DFT results

BaRu2BiP (I4mm); BLYP; electronic DOS in a window of about ±0.2 eV centered on the Fermi energy 0.476 states/eV per atom
Cu2S3 (R-3m, rhombohedral); r²SCAN (remark: doubtful: it includes the strain energy of another functional's geometry); formation energy from the elements -0.02 eV/atom